Simulation summary

Formula	Space group	Case	Theory	Remark	Binding energy of the solute–vacancy pair (positive values mean binding) [eV]
Ni2Al3	P-3m1	Ag diffusion by exchange with a vacancy, occupying the Al lattice site, associated with a missing Al atom	optB86b-vdW on r2SCAN geometries	not checked against measurements; the host rearranges differently round the pair and the lone vacancy; in the lowest pair an atom of Ni has filled the Al vacancy and left its own site empty	0.24
titanium(IV) carbide (TiC)	Fm-3m	Ga diffusion by exchange with a vacancy, occupying the C lattice site, associated with a missing C atom	DFT (r2SCAN)	not checked against measurements	0.07
zirconium disilicide (ZrSi2)	Cmcm	W diffusion by exchange with a vacancy, on Zr's site, paired with a Zr vacancy, axes c < a < b	PBEsol on r2SCAN geometries	not checked against measurements	0.41
tantalum(III) nitride (TaN)	P-6m2	Sb diffusion by exchange with a vacancy, occupying the Ta lattice site, associated with a missing Ta atom	RPBE on r2SCAN geometries	not checked against measurements	0.54
zirconium(IV) carbide (ZrC)	Fm-3m	Si diffusion by exchange with a vacancy, occupying the Zr lattice site, associated with a missing Zr atom	DFT (r2SCAN)	not checked against measurements	2.74
TiB2	P6/mmm	In migration by the vacancy mechanism, on Ti's site, paired with a vacancy of Ti	optB86b-vdW on r2SCAN geometries	not checked against measurements; may not be converged with the cell's size	0.23
NbN	P-6m2	Zn migration by the vacancy mechanism, on Nb's site, paired with a vacancy of Nb	RPBE on r2SCAN geometries	not checked against measurements	0.55
ruthenium monosilicide (RuSi)	Pm-3m	vanadium diffusion by exchange with a vacancy, occupying the Ru lattice site, associated with a missing Ru atom	optB86b-vdW on r2SCAN geometries	not checked against measurements	-0.16
Mo3Al	Pm-3n	Li diffusion by exchange with a vacancy, occupying the Mo lattice site, associated with a missing Mo atom	optB86b-vdW on r2SCAN geometries	not checked against measurements	0.72
dipalladium silicide (Pd2Si)	P-62m	Ca diffusion by exchange with a vacancy, occupying the Pd lattice site, associated with a missing Pd atom	PBEsol on r2SCAN geometries	not checked against measurements; the host rearranges differently round the pair and the lone vacancy	0.11
Mo2C	Pbcn	Li migration by the vacancy mechanism, on Mo's site, paired with a vacancy of Mo, axes a < c < b	optB86b-vdW on r2SCAN geometries	not checked against measurements	0.32
Nb4N3	I4/mmm	Ge diffusion by exchange with a vacancy, occupying the Nb lattice site, associated with a missing Nb atom	DFT (r2SCAN)	not checked against measurements	0.43
Ti2AlN	P63/mmc	La diffusion by exchange with a vacancy, occupying the Al lattice site, associated with a missing Al atom	DFT (r2SCAN)	not checked against measurements	1.22
IrAl	Pm-3m	La diffusion by exchange with a vacancy, occupying the Ir lattice site, associated with a missing Ir atom	PBEsol on r2SCAN geometries	not checked against measurements; may not be converged with the cell's size; the host rearranges differently round the pair and the lone vacancy	0.91
OsAl	Pm-3m	Pd migration by the vacancy mechanism, on Al's site, paired with a vacancy of Al	RPBE on r2SCAN geometries	not checked against measurements; a lower, disordered structure isn't counted; in the lowest pair an atom of Os has filled the Al vacancy and left its own site empty	0.46
titanium trialuminide (TiAl3)	I4/mmm	K diffusion by exchange with a vacancy, occupying the Al lattice site, associated with a missing Al atom	RPBE on r2SCAN geometries	not checked against measurements	0.82
CuAl2	I4/mcm	Ca migration by the vacancy mechanism, on Al's site, paired with a vacancy of Al	RPBE on r2SCAN geometries	not checked against measurements	1.37
molybdenum mononitride (MoN)	Pnma	Cd diffusion by exchange with a vacancy, replacing molybdenum, paired with a molybdenum vacancy, with b < c < a	RPBE on r2SCAN geometries	not checked against measurements; the perfect host can distort, which makes this less sure; a structure wasn't relaxed in its final electronic state	0.77
divanadium nitride (V2N)	P-31m	Ir diffusion by exchange with a vacancy, occupying the V lattice site, associated with a missing V atom	PBEsol on r2SCAN geometries	not checked against measurements	0.51
hafnium(IV) carbide (HfC)	Fm-3m	Cr diffusion by exchange with a vacancy, occupying the Hf lattice site, associated with a missing Hf atom	RPBE on r2SCAN geometries	not checked against measurements	1.10
VN	P-6m2	Na migration by the vacancy mechanism, on V's site, paired with a vacancy of V	RPBE on r2SCAN geometries	not checked against measurements; a structure wasn't relaxed in its final electronic state	0.53
dinickel silicide (Ni2Si)	Pnma	K diffusion by exchange with a vacancy, substitutional on the Ni site, paired with a Ni vacancy, b < a < c setting	DFT (r2SCAN)	not checked against measurements; the host rearranges differently round the pair and the lone vacancy; in the lowest pair an atom of Si has filled the Ni vacancy and left its own site empty	0.94
Ti2CN	I41/amd	Au diffusion by exchange with a vacancy, ordered alloy, substitutional on the Ti site, paired with a Ti vacancy	RPBE on r2SCAN geometries	not checked against measurements; the host rearranges differently round the pair and the lone vacancy	0.79
titanium carbosilicide (Ti3SiC2)	P63/mmc	Pd diffusion by exchange with a vacancy, occupying the Si lattice site, associated with a missing Si atom	PBEsol on r2SCAN geometries	not checked against measurements	0.01